First-principles data

Task: estimate the r²SCAN result for the neutral V_N defect in NbTaN₂ (space group Imm2) (32-atom cell) (remark: doubtful).
Answer: density of states within about 0.4 eV of the Fermi level 0.167 states/eV per atom